Simulation summary

r2SCAN+U gives MnZrF6 (R-3) a magnetization M of 0.00 Bohr magnetons per atom.
r2SCAN+U predicts that Sr3Co2O4Cl2 (I4/mmm) has a magnetization M of 0.00 Bohr magnetons per atom.
DFT (PBE) gives Nd3MgRu2 (P4/mmm) (remark: 4f moments left out) a magnetization M of 0.00 Bohr magnetons per atom.
DFT (PBE) predicts that BaAgAs (P63/mmc) has a magnetization M of 0.00 Bohr magnetons per atom.